crystal & space group & theory & remark & result \\
\hline
BiSb$_3$Te$_6$ & #8 & HSE06 & - & calculated layer band gap 1.16 eV \\
Nb$_3$TeI$_4$Cl$_3$ & #156 & HSE06 & - & calculated layer band gap 1.68 eV \\
NiCoMnSe$_3$ & #11 & r2SCAN+rVV10 & - & calculated layer band gap 0.00 eV \\
Ag$_2$HfTe$_3$ & #11 & r2SCAN+rVV10 & - & calculated layer band gap 0.41 eV; calculated layer band gap with spin-orbit coupling 0.42 eV \\
CoTa$_2$Se$_5$ & #63 & r2SCAN+rVV10 & - & calculated layer band gap 0.00 eV \\
SrMg$_2$I$_6$ & #12 & HSE06 & - & calculated layer band gap 4.62 eV \\
GeB$_2$O$_5$ & #1 & HSE06 & - & calculated layer band gap 7.17 eV \\
Cu$_2$CrS$_4$ & #111 & HSE06 & - & calculated layer band gap 1.25 eV \\
PaSBr$_3$ & #12 & HSE06 & - & calculated layer band gap 2.90 eV \\
Tl$_4$LaF$_7$ & #12 & r2SCAN+rVV10 & - & calculated layer band gap 4.17 eV; calculated layer least direct gap 4.47 eV; calculated layer band gap with spin-orbit coupling 4.03 eV \\
Ho(NO$_3$)$_3$ & #14 & HSE06 & 4f levels left out & calculated layer band gap 5.37 eV \\
ScSiTe3 & P-31m & HSE06 & - & calculated layer band gap 1.35 eV \\